First-principles data

At the r2SCAN level, MgAu<sub>2</sub>Al (Fm-3m) shows a computed band-gap energy of 0.00 eV.